DFT results

Formula & Case & Theory & Remark & C_Q(¹¹⁵In) [MHz] & ηQ \\
\hline
low-density a-InGaZnO4 model with ρ = 5.24 g·cm⁻³ & In atom (neighbours O at 2.04, 2.13, 2.14, 2.18 and 2.30 Å; nearest metal Zn at 3.14 Å; 3.21 Å from the defect) at interstitial H (charge +1; as a hydroxyl; nearest metals Zn at 2.5 Å, Zn at 2.6 Å, Zn at 2.6 Å, In at 2.7 Å and In at 3.2 Å) & r²SCAN & such values missed their lab check, which had only other elements; a learned potential made the glass; includes a lasting rearrangement of the glass & 147 & 0.78 \\